Calculated properties

MgPtSi (space group Pnma) was studied in PBEsol, where its density of states within about 0.4 eV of the Fermi level equals 0.303 states/eV per atom.

Within r²SCAN, gallium-site lead in ScPd2Ga (space group Fm-3m) (Pb doping level: 25%) is found to have a density of states within about 0.4 eV of the Fermi level of 0.479 states/eV per atom.

Gold-site copper in Ca2AuAg (space group Fm-3m) (on 1 of 8 sublattice sites) was studied in HSE06, where its density of states within about 0.4 eV of the Fermi level equals 0.556 states/eV per atom.

Within HSE06, scandium-site lutetium in Ca2ScPd3As4 (space group P-4m2) (on 1 of 4 sublattice sites) is found to have a density of states within about 0.4 eV of the Fermi level of 0.288 states/eV per atom.

A neutral zirconium vacancy (13-fold site) in Zr6RhAs2 (space group P31m) (cell size N_atoms = 27) was studied in r²SCAN+D3(BJ)-ATM, where its density of states within about 0.4 eV of the Fermi level equals 0.809 states/eV per atom.

PdCu7 (space group Fm-3m) was studied in LDA, where its density of states within about 0.4 eV of the Fermi level equals 0.277 states/eV per atom.

A neutral nickel vacancy in Co2NiCuAl4 (space group P4/mmm) (cell size N_atoms = 32) was studied in r²SCAN, where its density of states within about 0.4 eV of the Fermi level equals 0.346 states/eV per atom, its spin polarisation near the Fermi level equals -7.30 % and its largest spin moment on one atom equals 1.144 μB.

Within PBEsol, a neutral N vacancy (site 2 of 6) in NbW4AlN6 (space group P3m1) (48-atom cell) is found to have a density of states within about 0.4 eV of the Fermi level of 0.556 states/eV per atom.

A neutral scandium antisite on the magnesium site in MgScPd6 (space group P4/mmm) (cell size N_atoms = 32) was studied in HSE06, where its density of states within about 0.4 eV of the Fermi level equals 0.536 states/eV per atom.

Within HSE06+D3(BJ), hafnium-site lutetium in HfZr3STe7 (space group P3m1) (on 1 of 4 sublattice sites) is found to have a density of states within about 0.4 eV of the Fermi level of 0.157 states/eV per atom.

ZrTi3C2 (space group P-3m1) was studied in r²SCAN, where its density of states within about 0.4 eV of the Fermi level equals 0.778 states/eV per atom.

Gold-site silver in CaLaAuZn (space group F-43m) (on 1 of 8 sublattice sites) was studied in HISS, where its density of states within about 0.4 eV of the Fermi level equals 0.561 states/eV per atom.

Within PBEsol, a neutral sulfur antisite on the tin site in HfSnS2Te2 (space group Imma) (cell size N_atoms = 24) is found to have a density of states within about 0.4 eV of the Fermi level of 0.309 states/eV per atom.

Nickel-site lead in A15 V3Ni (on 1 of 8 sublattice sites) was studied in r²SCAN+rVV10, where its density of states within about 0.4 eV of the Fermi level equals 1.259 states/eV per atom.

Silicon-site cobalt (site 3 of 3) in Si4GeSn3 (space group Pmm2) (on 1 of 16 sublattice sites) was studied in r²SCAN+rVV10, where its density of states within about 0.4 eV of the Fermi level equals 0.156 states/eV per atom.

Within TPSS, TaNiSi (space group P-62m) is found to have a density of states within about 0.4 eV of the Fermi level of 0.663 states/eV per atom.